Calculated properties

Compound  Space group  System  Method  Remark  Result
trigonal CsNa2Cl3  No. 164  -  DFT-r2SCAN  -  V/N 27.6 Å^3/atom
V4AlSn  I422  -  DFT-HSE06  -  V/N 15.6 Å^3/atom
Co5PdMn2  R3m  -  DFT-r2SCAN  -  net magnetic moment μ 2.10 μB/atom
trigonal Ca3Ag2Sn2As4  No. 164  on the lattice of Ca3Ag2Sn2P4  DFT-HSE06  -  calculated electronic band gap 0.00 eV
TiNb2WC4  R3m  -  PET-OMAD-S (machine-learned potential)  -  E_form -0.54 eV per atom
cubic PdAl2  No. 225  -  DFT (LDA)  -  average DOS within approximately ±0.2 eV of the Fermi level 0.380 states/eV per atom; Fermi-surface average of v_F 10.63 10⁵ m/s
monoclinic Hg3SnSe2Br6  No. 12  -  GLLB-SC  -  harmonic average of the effective mass of holes over crystal directions 0.990 m0
trigonal MoW3S7Te  No. 156  -  revTPSS  -  calculated electronic band gap 0.30 eV
tetragonal Cs2Ca2PAs  No. 119  -  DD-RSH-CAM  -  calculated electronic band gap 2.56 eV
triclinic SrLa2Al2Ge4  No. 2  P-1 order  PET-MAD-S 1.6 (machine-learned potential)  -  E_form -0.69 eV per atom
spinel ZnGa2O4  -  +1.5% biaxial strain in the (001) plane, other dimensions held  DFT-HSE06  -  average nearest-neighbor distance ⟨d_NN⟩ 2.000 Å; shortest Zn–neighbor distance in the first coordination shell 2.007 Å; longest Zn bond length in the first coordination shell 2.007 Å
tetragonal Y2Pt4ZnGa3  No. 115  -3.6% uniaxial strain along [110], other dimensions held  DFT-r2SCAN  -  average DOS within approximately ±0.2 eV of the Fermi level 0.394 states/eV per atom; strain energy 17.35 meV per atom; tension-positive uniaxial stress -8.887 GPa
orthorhombic NbCo6Cu5  No. 65  -  DFT-r2SCAN  doubtful: it relaxed to a cell whose proportions differ from the given one's by over 8%  V/N 11.8 Å^3/atom
cubic ZrAu2Al  No. 225  -  DFT-PBEsol  -  V/N 17.8 Å^3/atom
monoclinic Sb4S3Te3  No. 8  -  DFT (LDA)  -  harmonic average of the effective mass of holes over crystal directions 0.198 m0
orthorhombic Sc3BiSe2  No. 71  on the lattice of Sc3BiTe2  TASK  -  average DOS within approximately ±0.2 eV of the Fermi level 0.696 states/eV per atom